DFT results

When ordered In0.5Al0.5Br2 (space group Pnna, #52) is calculated with HSE06, the calculated least direct gap is 4.50 eV and the calculated band gap with spin-orbit coupling is 4.40 eV.
When orthorhombic BeSiN2 (space group Pna21) is calculated with r²SCAN, the calculated least direct gap is 5.96 eV.